First-principles data

When Sr2RuSnO6 in P4/mmm is calculated with MACE-MPA-0 (machine-learned potential), the lowest zone-centre optic mode frequency (negative when imaginary) is -160.1 cm-1.
We ran GFN1-xTB (tight binding) on HfV3N4 in R-3m (remark: doubtful: it relaxed to a cell whose proportions differ from the given one's by over 8%) and found that its lowest zone-centre optic mode frequency (negative when imaginary) is 84.70 cm-1.
We ran PET-MAD-S 1.6+D3(BJ) (machine-learned potential) on Ba2PbSnH8 in No. 99 and found that its lowest zone-centre optic mode frequency (negative when imaginary) is -773.4 cm-1.
When In2GaAlSe6 in No. 187 is calculated with GGA-PBE, the lowest zone-centre optic mode frequency (negative when imaginary) is -119.9 cm-1.
When CaLuAl4Ge4 in P2/m is calculated with SevenNet-0 (machine-learned potential), the lowest zone-centre optic mode frequency (negative when imaginary) is 46.56 cm-1.
When HfSnS4 in No. 7 is calculated with SevenNet-l3i5 (machine-learned potential), the lowest zone-centre optic mode frequency (negative when imaginary) is 46.46 cm-1.
We ran GGA-PBEsol on KLiTa2O6 in R3 and found that its lowest zone-centre optic mode frequency (negative when imaginary) is 33.17 cm-1, its one-third of the trace of the high-frequency dielectric tensor is 5.077, its static refractive index n(0) averaged over directions is 2.253 and its refractive index difference n_e − n_o is -0.031.
When RuTe2 in Pa-3 is calculated with r²SCAN, the lowest zone-centre optic mode frequency (negative when imaginary) is 104.8 cm-1.